DFT results

r2SCAN+rVV10 predicts that the (11-1) surface of P4O7Se [P-1] has a γ$_{surf}$ of 0.2 J/m^2.
r2SCAN gives the (11-20) facet of rhombohedral NaSr$_{3}$SbO$_{6}$ [R-3c] an ionization energy of 3.9 eV.